Calculated properties

| Formula | System | Functional | Remark | ε(0/-1) − E<sub>VBM</sub>, Si [eV] |
|---|---|---|---|---|
| a regular Si-Si bond with added N near the interface of SiO2 on Si(001) | 0.2 Å into the amorphous SiO2 from interface 2 | HISS | one site in one model; its rebonding leaves an atom further out short of a bond; the same calculation in HSE06 missed its lab check | 1.36 |